Simulation summary

With PBE, we obtain for a sheet of HfS<sub>2</sub> (uniaxially strained by +2% along a shortest lattice vector) an EA of 5.06 eV.
Calculations on Ta<sub>2</sub>MoWS<sub>8</sub> [P3m1] (at 3 GPa) with PBE+D3(BJ) yield a lattice parameter a of 3.199 Å, a unit-cell edge length c of 23.34 Å, a density of 7.212 g/cm^3, an average nearest-neighbor distance ⟨d<sub>NN</sub>⟩ of 2.423 Å, a shortest center-to-vertex distance in the Ta coordination polyhedron of 2.437 Å and a d<sub>max</sub> from Ta to its first coordination shell of 2.442 Å.
With PBEsol, we obtain for a sheet of PtZrS<sub>4</sub> (uniaxially strained by +1.6% along a shortest lattice vector) a calculated E<sub>gap</sub> of 0.77 eV.
With vdW-DF-cx, we obtain for TaReS2Se2 [R3m] a calculated E<sub>gap</sub> of 0.00 eV.